{"compound": "gaseous Sb(NHMe)3", "system": "name: tris(methylamido)antimony", "method": "G0W0@ωB97X-D3(BJ)//ωB97X-D3(BJ)", "remark": "not checked against measurements", "binding energy of occupied level 14 counted down from the HOMO, degenerate levels counted once [eV]": 17.8, "binding energy of occupied level 15 counted down from the HOMO, degenerate levels counted once [eV]": 21.2, "binding energy of occupied level 16 counted down from the HOMO, degenerate levels counted once [eV]": 21.7, "binding energy of occupied level 17 counted down from the HOMO, degenerate levels counted once [eV]": 26.4, "binding energy of occupied level 18 counted down from the HOMO, degenerate levels counted once [eV]": 27.1}